Simulation summary

Task: estimate the binary-encounter-Bethe (BEB) theory on Hartree-Fock orbitals with an ωB97M-V threshold result for gaseous Si2F6 (name: hexafluorodisilane).
Answer: total electron ionization (EI) cross-section maximum 9.29 Å²